Compound & Space group & Case & Method & Remark & Result \\
\hline
low-density a-InGaZnO4 (ρ = 4.75 g/cm³) & - & Zn atom (bonded to 4 O at 1.90 to 2.07 Å), pristine structure from quench run 5 & HSE06 on r2SCAN geometries & such values missed their lab check; a learned potential made the glass & zinc-67 quadrupolar coupling C_Q -23.1 MHz \\
a shorted capacitor of tetragonal (P4mm) BaTiO3 (001) between TiC(001) electrodes & - & 17 cation planes thick, ending in BaO, rock-salt TiC strained to fit the film, abrupt single-domain model & PBEsol on r2SCAN+rVV10 geometries & not checked against measurements; the electrode is strained by up to 8.2%; carriers spilled into the film in r2SCAN+rVV10, so barriers and fields reflect a pinned band edge, not the interface & out-of-plane E-field in the film (negative if depolarizing) 0.7 MV/cm \\
the reaction BBr2* → BBr* + Br* on Mo(321) & - & - & harmonic transition-state theory on rev-vdW-DF2 & this method missed its lab check on barriers & log10 of the forward rate constant in s⁻¹ at 200 °C 12.2; log10 of the forward rate constant in s⁻¹ at 300 °C 12.3; log10 of the forward rate constant in s⁻¹ at 400 °C 12.3; 300 °C reverse rate constant per site at unit coverages, log10(k/s⁻¹) -4.7 \\
Ce-doped polar orthorhombic Hf0.25Zr0.75O2 (Pca2₁) with Ce on 6.25% of cation sites & - & unstressed, one Zr23Hf7Ce2O64 SQS, +P to −P along the lowest unconstrained path located, 32 f.u. switched & DFT (PBEsol) & not checked against measurements; its saddle is one of uniform reversal & barrier height for polarization switching 36.3 meV per formula unit \\
bulk LaCl3 & P63/m & etch reaction LaCl3(s) + Hhfac(g) → LaCl2(hfac)(g) + HCl(g) & RPBE//r2SCAN+rVV10 & only r2SCAN+rVV10 has a lab check's verdict & overall reaction energy, normalized per atom removed 1.08 eV \\
Mn2(CO)10(s) & - & molecular crystal, sp. gr. C2/c, Z(primitive) = 2 & rev-vdW-DF2 & - & ρ 1.941 g/cm^3; lattice parameter (unique axis) 6.834 Å; lowest optical phonon frequency at Γ 19 cm⁻¹ \\
surface-bound N(CH3)3 on the (111) facet of rhodium & - & slab cell with a surface area of 1.01 nm² & r2SCAN+rVV10//rev-vdW-DF2 & at best metastable in rev-vdW-DF2; the slab's lower magnetic state isn't used & mean adsorption energy per adsorbate at 4.0 per nm² (negative values mean binding) -0.94 eV \\
anatase-type TiO2 containing 1 oxygen vacancy and 1 Ti-site Be for every 16 formula units & - & fully optimized lattice, most stable atomic arrangement found & DFT (LDA) & the same calculation in r2SCAN+rVV10 missed its lab check; the rutile cell is partly reconstructed; the rutile cell can't hold a distortion that may lower it; these methods wrongly put other TiO2 phases below rutile & total energy with respect to the rutile phase 4.0 meV per formula unit \\
Zn in place of one Al atom 2.5 Å below the Al/Sc-terminated Al3Sc(111) surface & - & - & rev-vdW-DF2 & this method missed its lab check on pure metals & substitution energy of Zn for Al relative to bulk Zn and bulk Al 0.24 eV; segregation energy relative to the equivalent site 4.9 Å below the surface (negative if this site is favored) 0.09 eV \\
methyl-functionalized amorphous SiO2 (model of SiOCH) with 2.8 Si-CH3/nm² and 1.4 OH/nm² & - & reaction [C4H11O3Si]* + Ru(tmm)(CO)3 → [C4H11O3Si]Ru(tmm)(CO)2* + CO (Ru(tmm)(CO)3 = tricarbonyl(trimethylenemethane)ruthenium) at a full inhibitor layer of butyltrihydroxysilane (bound by Si(nBu)(OH)3 → SiC4H11O3* + H*; 2.8 per nm²), less one molecule per cell,, surface cell area 1.45 nm², p = 10 Pa & transition-state theory on HSE06-D3(BJ)//r2SCAN+rVV10 & not checked against measurements; an unconfirmed saddle; one patch of a glass that a learned potential made; the slab may have a lower form; with estimated vibrations & activation energy of the reaction from the adsorbed state, from the local Arrhenius slope at 250 °C 2.04 eV; log10(k/s⁻¹) from the adsorbed state at 250 °C -6.5; log kb (base 10, backward reaction, s⁻¹) at 250 °C 7.5; log10 of the reaction probability at 250 °C -17.4 \\
Ru (0001), bare & - & reaction [C6H17N2Si]* + Ru(EtCp)(NC4H4) → EtCp* + [C6H17N2Si]Ru(NC4H4)* (Ru(EtCp)(NC4H4) = (ethylcyclopentadienyl)(pyrrolyl)ruthenium) at a full inhibitor layer of bis(dimethylamino)dimethylsilane (bound by SiMe2(NMe2)2 → SiC6H17N2* + ½ H2; 1.9 per nm²), in-plane cell area 1.57 nm² & rev-vdW-DF2//r2SCAN+rVV10 & not checked against measurements; from a constrained structure, not a true saddle & transition-state energy referenced to the reactants at infinite separation 3.67 eV; transition-state energy relative to the adsorbed state 4.30 eV \\
gas-phase dissociative ionization e⁻ + Hf(NH2)(NMe2) → Hf(NH2) + NMe2⁺ + 2 e⁻ & - & - & CCSD(T)//ωB97X-D3(BJ) & not checked against measurements; a ground state's spin is unsure; the ion is taken intact, though it has a lower isomer & thermochemical threshold Eth(0 K) 12.98 eV \\
interstitial O2 in a-InGaZnO with In:Ga:Zn = 2:1:2 & - & charge -2, as a peroxide ion, with O bonded to Zn at 2.14 Å, In at 2.28 Å, In at 2.62 Å, and O bonded to Zn at 1.96 Å, Ga at 2.06 Å & DFT (r2SCAN) & a learned potential made the glass; in a larger cell the conduction band may take its electrons & d(O–O) 1.484 Å; largest harmonic vibrational wavenumber with only the defect atoms free to move 866 cm⁻¹; average Bader charge of those O atoms -0.69 e \\
interstitial O in a stack of amorphous Al2O3 between W(110) electrodes & - & 3.5 Å inside the electrode from interface 1, 8.8×10¹³ per cm² & DFT (r2SCAN) & one site in one model; not checked against measurements & defect formation energy for electrons exchanged with the electrode Fermi level, with respect to O2 molecules 0.31 eV \\
a free-standing (010) film of 4 cation layers cut from polar orthorhombic (Pca21) HfO2 & - & polar axis c, in-plane lattice relaxed, with areas as cut, bare & one-shot HSE06 on r2SCAN+rVV10 orbitals and geometries & not checked against measurements & specific surface energy (mean of both faces) 1.9 J/m²; energy difference E − Em (m: bulk monoclinic P21/c phase) 845.8 meV per cation; parent-crystal ΔE vs. bulk monoclinic (P21/c) 71.9 meV per cation \\
gas-phase ion-pair process e⁻ + IrCl3(OH) → IrCl3⁺ + OH⁻ + e⁻ & - & - & ωB97M-V//ωB97X-D3(BJ) & not checked against measurements; a ground state's spin is unsure & thermochemical threshold Eth(0 K) 10.26 eV \\
bare TiN(100) versus amorphous SiO2 with 4.1 OH per nm² & - & initial uptake of dicarbonyl(methylcyclopentadienyl)(nitrosyl)molybdenum after the inhibitor acetylacetone (enol) (100 Pa; a layer with a one-molecule gap in each cell wherever it stays), precursor at 10 Pa & transition-state theory on rev-vdW-DF2//r2SCAN+rVV10 (no better than guessing on published processes) & this method missed its lab check on sticking probabilities; first steps on ideal surfaces, not a film's selectivity; one patch of a glass that a learned potential made; the slab has a lower form; this approach missed its lab check on selectivity; uptake on TiN(100) is rough & base-10 logarithm of the TiN(100)-to-SiO2 uptake rate ratio at 150 °C 4.1; base-10 logarithm of the TiN(100)-to-SiO2 uptake rate ratio at 250 °C 3.0; base-10 logarithm of the TiN(100)-to-SiO2 uptake rate ratio at 350 °C 2.2 \\
amorphous Al2O3 with 7.2 OH per nm² & - & SiHCl3 adsorbed, 1.11 nm² cell, gas at 10 Pa & transition-state theory on optB88-vdW//r2SCAN+rVV10 & not checked against measurements; includes a surface proton's move; one patch of a glass that a learned potential made; the slab has a lower form & common logarithm of the fraction of sites occupied by the intact molecule at equilibrium at 250 °C, disregarding reactions -4.9 \\
solution equilibrium [Y(H2O)8]^3+ + C2H4NO2^- <=> [Y(C2H4NO2)(H2O)6]^2+ + 2 H2O with water as the solvent & - & ligand, in any protonation state: glycinate & ωB97M-V/SMD//B3LYP-D4 with 12 explicit outer waters plus a DLPNO-CCSD(T) correction found without them & the same calculation in ωB97M-V/SMD missed its lab check; the method's mean absolute error on like measurements is 2.3 log units & binding constant expressed as log10 K at 25 °C 6.3 \\
gaseous RhCl3⁻ & - & quartet, anion of: rhodium trichloride & ωB97X-D3(BJ) & a ground state's spin is unsure & center-to-ligand Rh-Cl separation 2.342 Å; bond angle ∠(Cl–Rh–Cl) 120 deg \\
otherwise clean Si(001)-2×1 & - & band of the bend of GeH bonded to three Si (2 modes per cell) at the reacting site before the step Cl* + H* → HCl(g) (at neighbouring atoms of two dimers in one row (Ge-Cl and Ge-H)), 2.4 nm² cell & DFT (PBEsol) & not checked against measurements & IR intensity per cell with the field normal to the surface 0.0 km/mol \\
beta-Si3N4 & P6_3/m, hexagonal & hydrogen interstitial defect (H_i), spin-polarized, total moment 0 μB at charge state +1 and 1 μB at charge state 0, not the lowest-energy structure but a metastable one at charge state +1 & DD-r2SCAN & a lower electronic state was found; one charge is never the lowest (negative U); one vibration describes it poorly; such values missed their lab check & Huang-Rhys parameter for charge state +1, from the relaxed geometry of charge state 0 14; effective vibrational quantum ħΩ at charge +1 along the generalized coordinate Q between charge states +1 and 0 351 meV; effective vibrational quantum ħΩ at charge 0 along the generalized coordinate Q between charge states +1 and 0 68 meV \\
dangling bond on a Si atom back-bonded to three Si atoms, with F added, near the interface between SiO2 and Si(001) & - & 0.8 Å from interface 2 on the Si side & DFT (r2SCAN) & one site in one model; the site was built around H, so may be tight; a lower structure may be missing; not checked against measurements & binding energy of F relative to a free F atom (positive if bound), charge state 0 before and after binding 5.68 eV; energy required to remove F as a free atom with EF at the top of the Si valence band 5.68 eV; energy required to remove F as a free atom with EF at the center of the Si bandgap 5.68 eV; F detachment energy to a free atom (electron chemical potential at the Si conduction band bottom, positive if bound) 5.49 eV \\
a-InZnO (In:Zn = 1:5) & - & O vacancy (charge +1; the missing O was bonded to 4 Zn; nearest metals Zn at 1.8 Å, Zn at 1.9 Å, Zn at 2.0 Å, Zn at 2.5 Å and Zn at 3.2 Å) & DFT (r2SCAN) & not checked against measurements; a learned potential made the glass; this form is never the stable one in HSE06 & rms width of the whole ESR spectrum from In, Ga and H hyperfine coupling 3.1 mT; residual In, Ga and H hyperfine-induced ESR width without the dominant nucleus (SD of the full spectrum about its centre) 2.2 mT; spin delocalization (participation ratio, fraction of the ~150-atom cell) 0.087 \\